| Compound | System | Theory | Remark | Result |
|---|---|---|---|---|
| monoclinic HfO2(-111) hydroxylated to 2.3 bridged and 2.3 terminal OH groups/nm² | surface Hf atom (bonded to 6 O, and to O of the adsorbate; 2.0 Å below the adsorbate-free surface's top heavy atom) beside intact adsorbed hexafluoroacetylacetone (enol), coverage 0.76 per nm² | r2SCAN ΔSCF on r2SCAN+rVV10 geometries | its lab check passed, but had no case like this; at best metastable, as a reacted form is lower; a bond of the surface opens; less sure for a transition metal in a compound | Hf 4f7/2 CLS relative to the substrate component 0.06 eV; Hf 4f7/2 initial-state shift vs. the substrate line 0.01 eV; Hf 4f7/2 final-state shift vs. the substrate line 0.05 eV |
| α-cristobalite SiO2(101) with 4.9 single silanols per nm² | Hf atom (in C10H25HfN2O; bonded to O and 2 N, and to 2 O of the surface) of the adsorbed product of the step O-Hf(NEtMe)3* + tBuOH → O-Hf(NEtMe)2(OtBu)* + HNEtMe (earlier: Hf(NEtMe)4 binds at O-H and loses NEtMe as HNEtMe), coverage 0.61 per nm² | r2SCAN ΔSCF on r2SCAN+rVV10 geometries | not checked against measurements; the product may have lower forms; less sure for a transition metal in a compound | Hf 4f7/2 BE shift (ref. Hf bound to 4 N in gaseous TEMAH) 0.97 eV; initial-state part of the Hf 4f7/2 shift (relative to Hf bonded to 4 N in gaseous Hf(NEtMe)4) 1.29 eV; final-state (screening) part of the Hf 4f7/2 shift (relative to Hf bonded to 4 N in gaseous Hf(NEtMe)4) -0.32 eV |